Calculated properties

shorted FeCAP made of (001)-oriented Pca21 Hf0.5Zr0.5O2 and (111)-oriented, titanium-terminated TiN electrodes, 8 cation planes thick, ordered alloy, at +2% biaxial strain, rock-salt TiN strained to fit the film, abrupt single-domain model, polarization counted from cubic fluorite, at the interface that the polarization points away from; r2SCAN+rVV10 (remark: not checked against measurements); areal density of contacts from the film's Hf to the electrode's Ti: 13.3 per nm²; shortest length of contacts from the film's Hf to the electrode's Ti: 2.96 Å; mean length of contacts from the film's Hf to the electrode's Ti: 3.48 Å